Simulation summary

PET-OMat-S (machine-learned potential) gives CoNiSn$_{4}$ in R-3m a C$_{44}$ of 38.85 GPa, a Voigt-Reuss-Hill Poisson ratio ν$_{VRH}$ of 0.331, a longitudinal sound speed in the polycrystalline material of 3.942 km s⁻¹, a S-wave velocity of the polycrystalline material of 1.981 km s⁻¹ and a Debye temperature (elastic) of 243.1 K.

MACE-MPA-0+D3(BJ) (machine-learned potential) predicts that LiInS2 in R-3m has a C$_{44}$ of 37.36 GPa, a Voigt-Reuss-Hill Poisson ratio ν$_{VRH}$ of 0.237, a longitudinal sound speed in the polycrystalline material of 5.352 km s⁻¹, a S-wave velocity of the polycrystalline material of 3.143 km s⁻¹ and a Debye temperature (elastic) of 395.1 K.

HSE06 hybrid DFT gives CoSc$_{3}$N in Pm-3m a C$_{44}$ of 75.89 GPa, a largest on-site spin moment of 1.989 μ_B, a Voigt-Reuss-Hill Poisson ratio ν$_{VRH}$ of 0.254, a longitudinal sound speed in the polycrystalline material of 7.014 km s⁻¹, a S-wave velocity of the polycrystalline material of 4.028 km s⁻¹ and a Debye temperature (elastic) of 519.1 K.

MACE-MPA-0 (machine-learned potential) predicts that LuGa$_{3}$Al$_{2}$ in P-3m1 has a C$_{44}$ of 21.24 GPa, a Voigt-Reuss-Hill Poisson ratio ν$_{VRH}$ of 0.369, a longitudinal sound speed in the polycrystalline material of 3.794 km s⁻¹, a S-wave velocity of the polycrystalline material of 1.727 km s⁻¹ and a Debye temperature (elastic) of 219.9 K.

PET-OMat-S (machine-learned potential) gives ZrZnBi in I4/mmm a C$_{44}$ of 33.97 GPa, a Voigt-Reuss-Hill Poisson ratio ν$_{VRH}$ of 0.318, a longitudinal sound speed in the polycrystalline material of 3.299 km s⁻¹, a S-wave velocity of the polycrystalline material of 1.705 km s⁻¹ and a Debye temperature (elastic) of 199.4 K.

rigid-ion Morse (force field) predicts that SrZnO$_{2}$ in P3$_{1}$21 has a C$_{44}$ of 26.30 GPa, a Voigt-Reuss-Hill Poisson ratio ν$_{VRH}$ of 0.364, a longitudinal sound speed in the polycrystalline material of 4.933 km s⁻¹, a S-wave velocity of the polycrystalline material of 2.278 km s⁻¹ and a Debye temperature (elastic) of 306.7 K.

PET-OMAD-S (machine-learned potential) gives Ga$_{5}$PBi$_{3}$Sb in R3m a C$_{44}$ of 18.85 GPa, a Voigt-Reuss-Hill Poisson ratio ν$_{VRH}$ of 0.303, a longitudinal sound speed in the polycrystalline material of 3.353 km s⁻¹, a S-wave velocity of the polycrystalline material of 1.781 km s⁻¹ and a Debye temperature (elastic) of 193.9 K.

SevenNet-0 (machine-learned potential) predicts that Zr$_{4}$InN$_{2}$S in P-6m2 has a C$_{44}$ of 55.12 GPa, a Voigt-Reuss-Hill Poisson ratio ν$_{VRH}$ of 0.344, a longitudinal sound speed in the polycrystalline material of 5.505 km s⁻¹, a S-wave velocity of the polycrystalline material of 2.682 km s⁻¹ and a Debye temperature (elastic) of 353.1 K.